Ti$_3$ScN$_4$ (Pm$\bar{3}$m, #221) (+2% biaxial strain in the (001) plane) was studied in GFN1-xTB (tight binding), where its energy relative to the unstrained cell equals 7.589 meV/atom and its mean in-plane stress, positive in tension equals 5.614 GPa. ceria (CeO$_2$) (+3% shear strain between [110] and [001]) was studied in GGA-PBE, where its energy relative to the unstrained cell equals 1.875 meV/atom and its shear stress equals 1.485 GPa.